First-principles data

Formula, Symmetry, Case, Theory, Result
Cs2Ni3S4, P63/mmc, at 600 K, r²SCAN+rVV10, median speed (heat carriers along the best direction) 1.8 km/s; median lifetime (heat carriers along the best direction) 4.9 ps
CuAl₃P₂Se₂, #115, calculated at 300 K, r2SCAN meta-GGA, median speed (heat carriers along the worst direction) 2.8 km/s; median lifetime (heat carriers along the worst direction) 140 ps
Hf₂Se₃S, #164, calculated at 600 K, r²SCAN+rVV10, median speed (heat carriers along the worst direction) 1.2 km/s; median lifetime (heat carriers along the worst direction) 40 ps
CaBiO₂Cl, #11, calculated at 600 K, r2SCAN meta-GGA, median speed (heat carriers along the worst direction) 1.4 km/s; median lifetime (heat carriers along the worst direction) 12 ps
BaLaAgS₃, #62, calculated at 300 K, r²SCAN+rVV10, median speed (heat carriers along the worst direction) 1.3 km/s; median lifetime (heat carriers along the worst direction) 8.4 ps
beta-cadmium uranate, -, calculated at 300 K, r2SCAN meta-GGA, median speed (heat carriers along the worst direction) 2.0 km/s; median lifetime (heat carriers along the worst direction) 12 ps
FeOCl-type zirconium nitride bromide, -, calculated at 600 K, r²SCAN+rVV10, median speed (heat carriers along the best direction) 2.7 km/s; median lifetime (heat carriers along the best direction) 2.5 ps
V3MoS8, Cm, at 600 K, r²SCAN+rVV10, median speed (heat carriers along the worst direction) 1.8 km/s; median lifetime (heat carriers along the worst direction) 27 ps